{"formula": "MoOCl₄* → MoCl₄* + O* on Mo(110) precovered with 3.6 C₂H₅/nm²", "case": "A = 1.12 nm²", "xc": "rev-vdW-DF2", "remark": "the barrier may be too high, as the path starts above the reactants' lowest state; the layer rearranges into a higher form than its reference, and a lower one may exist", "r(Mo···O) of the scissile bond in the transition structure [Å]": 3.11, "abs(ν_imag) at the TS, rigid slab [cm⁻¹]": 25, "q_ads(TS), net Bader charge [e]": -2.42, "change in forward activation energy on including zero-point energy [eV]": -0.01}